Computed values

With r2SCAN+rVV10, we obtain for 2H-MoSe2 [P63/mmc] a n(Mo 4d) per atom summed over filled states of 5.2, a VBM-referenced center of mass of the occupied Mo 4d partial DOS of -2.99 eV, a n(Se 4p) per atom summed over filled states of 4.2 and a VBM-referenced center of mass of the occupied Se 4p partial DOS of -3.51 eV.
Calculations on Ag2GaGeSe4 [I-4, tetragonal] with r2SCAN+rVV10 yield a PDOS(E_F) of silver 4d orbitals per eV per atom of Ag of 0.095, a PDOS(E_F) of gallium 4s orbitals per eV per atom of Ga of 0.052, a PDOS(E_F) of gallium 4p orbitals per eV per atom of Ga of 0.13, a PDOS(E_F) of germanium 4s orbitals per eV per atom of Ge of 0.89, a PDOS(E_F) of germanium 4p orbitals per eV per atom of Ge of 0.036 and a PDOS(E_F) of selenium 4p orbitals per eV per atom of Se of 0.61.
Calculations on C6H14AgClN2O4 [P21/m] with r2SCAN+rVV10 yield a mean net atomic charge of Ag from Bader analysis of 0.54 e, a mean net atomic charge of C from Bader analysis of 0.12 e, a mean net atomic charge of O from Bader analysis of -1.05 e, a mean net atomic charge of N from Bader analysis of -1.10 e, a mean net atomic charge of H from Bader analysis of 0.13 e and a mean net atomic charge of Cl from Bader analysis of 3.28 e.
With r2SCAN meta-GGA, we obtain for NiPdPtZn [I-4m2, tetragonal] a reflectivity at 450 nm of 63 %, a reflectivity at 550 nm of 63 %, a reflectivity at 633 nm of 61 % and a reflectivity at 650 nm of 61 %.
With r2SCAN+rVV10, we obtain for CrP2S7 [C2, monoclinic] a J_s of 0.096 T and a spin polarization ratio at the Fermi level of 100 %.
With r2SCAN meta-GGA, we obtain for Ag5Al4 [C2/m, monoclinic] a Re ε_r at 633 nm wavelength of -15 and an imaginary part of the dielectric constant at a wavelength of 633 nm of 21.
With r2SCAN meta-GGA, we obtain for HfPtZn2 [Cmcm, orthorhombic] a reflectivity at 450 nm of 55 %, a reflectivity at 550 nm of 50 %, a reflectivity at 633 nm of 52 % and a reflectivity at 650 nm of 53 %.
Calculations on FeNiAs [P4/nmm] with r2SCAN meta-GGA yield a worst-axis resistivity scaling figure of merit ρ_0 × λ of 12.0 ×10⁻¹⁶ Ω m² and a spin polarization P of the electric current of 40 %.
With r2SCAN meta-GGA, we obtain for ZnIn2F4 [I4/mmm] an effective mass of electrons of 0.43 m₀.
With r2SCAN meta-GGA, we obtain for La2YNi4Ga2 [C2/m, monoclinic] a hyperbolic bandwidth of 0.00 eV and an average imaginary part of the interband relative permittivity (800–2500 nm) of 42.
With r2SCAN meta-GGA, we obtain for CuNi3Se4 [P-4m2, tetragonal] a shear modulus G of 14.0 GPa, a Young's modulus of 39.5 GPa, a ν of 0.42, a ρ of 6.05 g/cc, a bulk modulus of elasticity of 78.1 GPa and a universal elastic anisotropy index of 0.72.
With r2SCAN meta-GGA, we obtain for LaCu2In2 [C2/m] a reflectivity at 450 nm of 49 %, a reflectivity at 550 nm of 57 %, a reflectivity at 633 nm of 57 % and a reflectivity at 650 nm of 57 %.
Calculations on VNi6Rh [Amm2, orthorhombic] with r2SCAN meta-GGA yield a main component V_zz of the EFG tensor at V of 0.27 ×10²¹ V/m², an electric field gradient asymmetry η at the vanadium nucleus of 0.37, a magnitude of the V quadrupole coupling constant of 0.337 MHz, a highest nuclear quadrupole resonance frequency of vanadium of 0.071 MHz, a main component V_zz of the EFG tensor at Rh of 7.31 ×10²¹ V/m² and an electric field gradient asymmetry η at the rhodium nucleus of 0.53.
With r2SCAN meta-GGA, we obtain for TaCoAu [I4mm, tetragonal] a max. atomic-sphere spin moment m_s of 1.23 μB.
Calculations on Na5VCl8 [Cmmm] with r2SCAN+U+rVV10 yield a V–Cl nearest-neighbor distance of 2.38 Å and a Na–Cl nearest-neighbor distance of 2.72 Å.
Calculations on K2Al(IO3)6 [R-3, rhombohedral] with r2SCAN meta-GGA yield an average volume per atom of 15.0 Å^3/atom.
Calculations on La4Ru3C5 [C2/m, monoclinic] with r2SCAN meta-GGA yield an average imaginary part of the interband relative permittivity (800–2500 nm) of 28.
With r2SCAN+rVV10, we obtain for LaY2As3 [P-3m1, trigonal] a CIELAB lightness of 65, a redness (a*) of 2, a CIELAB b* of 0.00 and a CIELAB chroma C* of 2.
Calculations on Ni2MnIrO8 [Cmmm, orthorhombic] with HSE06 hybrid DFT yield a calculated E_gap of 0.00 eV.
With r2SCAN meta-GGA, we obtain for Sc6PdAl3 [P21/m, monoclinic] a Sc–Pd nearest-neighbor distance of 2.75 Å and a Sc–Al nearest-neighbor distance of 2.86 Å.
Calculations on TmMoO4 [C2/c, monoclinic] with r2SCAN+U yield a mean net atomic charge of Tm from Bader analysis of 2.27 e, a mean net atomic charge of Mo from Bader analysis of 2.61 e and a mean net atomic charge of O from Bader analysis of -1.22 e.
With r2SCAN meta-GGA, we obtain for Zr4RhPd3 [Pm] an interband ε_2 at 0.5 eV of 70, an interband ε_2 at 0.75 eV of 44, an interband ε_2 at 1 eV of 32, an interband ε_2 at 1.25 eV of 31, an interband ε_2 at 1.5 eV of 26 and an interband ε_2 at 2 eV of 20.
Calculations on Fr4US5 [I4] with r2SCAN+rVV10 shifted to the HSE06 gap yield a calculated absorption onset energy minus bandgap of 0.25 eV, a direct absorption onset at α = 10 μm⁻¹ of 2.51 eV, a coefficient of direct absorption for 589 nm light of 0.00 per μm and a limiting efficiency of a 0.5-micrometre-thick solar cell based on the direct absorption spectrum of 10.3 %.
Calculations on Ge3AsP2 [C2/m, monoclinic] with r2SCAN+rVV10 yield a VBM-referenced center of mass of the occupied As 4p partial DOS of -3.47 eV, a n(P 3p) per atom summed over filled states of 3.5 and a VBM-referenced center of mass of the occupied P 3p partial DOS of -3.65 eV.
Calculations on ErZrSb [I4/mmm, tetragonal] with r2SCAN meta-GGA yield a mean net atomic charge of Er from Bader analysis of 1.40 e, a mean net atomic charge of Zr from Bader analysis of 0.57 e and a mean net atomic charge of Sb from Bader analysis of -1.97 e.
With r2SCAN meta-GGA, we obtain for Sc8Te [P-62m, hexagonal] a reflectivity at 450 nm of 49 %, a reflectivity at 550 nm of 55 %, a reflectivity at 633 nm of 56 % and a reflectivity at 650 nm of 56 %.
With r2SCAN+U+rVV10, we obtain for RbCrH2F6 [C2/c, monoclinic] a m*_e (∥ layers) of 20 m₀, an n-type DOS effective mass of 14 m₀, an effective density of states in the conduction band at 300 K of 1.3e+21 cm⁻³, a ΔE to next CB (same spin) of 0.00 eV, a separation between the spin-up and spin-down conduction band minima of 1.05 eV and a valence-band hole effective mass of 17 m₀.
With r2SCAN meta-GGA, we obtain for Sc4Pt3Zn [R-3m] an average volume per atom of 17.9 Å^3/atom.
With r2SCAN meta-GGA, we obtain for KLiHgS2 [I-4m2, tetragonal] a main component V_zz of the EFG tensor at K of 0.25 ×10²¹ V/m², an electric field gradient asymmetry η at the potassium nucleus of 0.00, a magnitude of the K quadrupole coupling constant of 0.360 MHz, a highest nuclear quadrupole resonance frequency of potassium of 0.180 MHz, a main component V_zz of the EFG tensor at Li of -0.046 ×10²¹ V/m² and an electric field gradient asymmetry η at the lithium nucleus of 0.00.
Calculations on CsK2At3 [P-3m1, trigonal] with r2SCAN+rVV10 yield an energy offset between the first and second valence bands of 0.00 eV.
Calculations on Ba2Ag5Zn5 [Amm2, orthorhombic] with r2SCAN meta-GGA yield a mean net atomic charge of Ba from Bader analysis of 1.25 e, a mean net atomic charge of Ag from Bader analysis of -0.52 e and a mean net atomic charge of Zn from Bader analysis of 0.02 e.
Calculations on the 193Ir Mössbauer spectrum of MgRhIrSn [F-43m] with r2SCAN meta-GGA yield an isomer shift (IS) at the Ir site relative to Ir metal of -1.05 mm/s and a quadrupole splitting (QS) at the Ir site of 0.00 mm/s.